## alpha-Al2O3 [R-3c], Nb on Al's site, charge -1, spin 3/2, about C3 symmetry, nucleus: Al with 6 O at 1.79 to 2.01 Å, 3.24 Å from the atom with the most spin, mean of 3 alike
r²SCAN on HSE06 geometries results
remark: the isotropic part lacks core polarization
isotropic ²⁷Al HFCC: 4.71 MHz
axial part b of the aluminum-27 hyperfine interaction (A∥ = A_iso + 2b): 0.49 MHz

## wurtzite AlN, substitutional S impurity at the N site complexed with a substitutional S impurity at the N site, charge -1, spin 1/2, about Cs symmetry, nucleus: Al with 4 N at 1.89 to 1.91 Å, 2.64 Å from the atom with the most spin, mean of 2 alike
r²SCAN on HSE06 geometries results
remark: the isotropic part lacks core polarization
isotropic ²⁷Al HFCC: 6.51 MHz
axial part b of the aluminum-27 hyperfine interaction (A∥ = A_iso + 2b): 8.96 MHz